Computed values

* ZnSe [P63mc], (11-21) surface: DFT-r2SCAN surface energy per unit area 0.49 J m⁻²; vs expt.: ZnSe (F-43m): surface energy = 0.6 J/m² ((110) face, fracture energy, fracture experiments)
* NdHfSbO6 [P312], (2-1-12)-oriented surface: DFT-r2SCAN surface energy per unit area 1.19 J m⁻²
* Ta3Ga2 [P4/mbm], (310)-oriented surface: DFT-r2SCAN surface energy per unit area 2.61 J m⁻²
* BiSc3Te2 [R-3m], (01-15)-oriented surface: DFT-r2SCAN surface energy per unit area 0.67 J m⁻²
* ZrTi2N4 [Cmcm], (001) surface: DFT-r2SCAN surface energy per unit area 1.67 J m⁻²
* CaAl2Ge2O8 [P-3], (0001)-oriented surface, different surface termination: DFT-r2SCAN (remark: may be polar) surface energy per unit area 2.39 J m⁻²
* As2S5 [P2_1/c], (103)-oriented surface: r²SCAN+rVV10 surface energy per unit area 0.16 J m⁻²
* CaMnSnO4 [Pnma], (100) surface: r²SCAN+U surface energy per unit area 0.76 J m⁻²
* L12 MnPt3 [Pm-3m], (221)-oriented surface: DFT-r2SCAN surface energy per unit area 1.99 J m⁻²
* SrAg2GeSe4 [I222], (010)-oriented surface: r²SCAN+rVV10 surface energy per unit area 0.39 J m⁻²
* H-LaBO3 [P21/m], (001) surface: DFT-r2SCAN surface energy per unit area 0.67 J m⁻²
* Ba3(BO3)P [P6_3/mmc], (0001)-oriented surface: r²SCAN+rVV10 (remark: may be polar) surface energy per unit area 0.79 J m⁻²
* Mg2GaSbN4 [Pmn2_1], (230)-oriented surface: DFT-r2SCAN surface energy per unit area 1.47 J m⁻²
* Er5Pt2Tl4 [Pbam], (130)-oriented surface: DFT-r2SCAN surface energy per unit area 1.12 J m⁻²
* BiSb3Se6 [P2_1/m], (201)-oriented surface: r²SCAN+rVV10 surface energy per unit area 0.30 J m⁻²
* Zr8C3N4 [C2/m], (001) surface: DFT-r2SCAN surface energy per unit area 1.66 J m⁻²
* SrSnBr4 [C2/m], (40-1)-oriented surface: DFT-r2SCAN surface energy per unit area 0.10 J m⁻²
* Sc2Mn3Al [C2], (40-1)-oriented surface: DFT-r2SCAN surface energy per unit area 1.63 J m⁻²
* SrAu3In3 [Pmmn], (012)-oriented surface: DFT-r2SCAN surface energy per unit area 0.76 J m⁻²
* SrAlGeF [P3m1], (01-13)-oriented surface: DFT-r2SCAN (remark: may be polar) surface energy per unit area 0.81 J m⁻²
* InAlS3 [P6_1], (10-11)-oriented surface: r²SCAN+rVV10 surface energy per unit area 0.61 J m⁻²
* MgGeAs2 [I-42d], (100) surface: r²SCAN+rVV10 surface energy per unit area 0.90 J m⁻²
* GaPSe2S2 [C2], (20-1)-oriented surface: r²SCAN+rVV10 surface energy per unit area 0.52 J m⁻²
* Zr5AlPb2 [I4/mcm], (111)-oriented surface: DFT-r2SCAN surface energy per unit area 1.61 J m⁻²